Be2Zn3Se3Te2 (Cm)
functional: HSE06
mean distance between the beryllium site and the 4 closest atoms: 2.341 Å